First-principles data

Compound & Symmetry & Case & Functional & Remark & Relaxation volume in charge state 0 [Å³] & Strain derivative of the formation energy in charge state 0 under tensile biaxial strain in the (001) plane [meV/%] & Slope of defect formation energy vs. axial tensile strain, uniaxial stress in the [100] direction, q = 0 [meV/%] \\
\hline
Si2N2O & Cmc21 & N antisite on the O site next to a N antisite on the O site, most stable geometry for each charge state & r²SCAN & not checked against measurements & 10.8 & -181 & -27 \\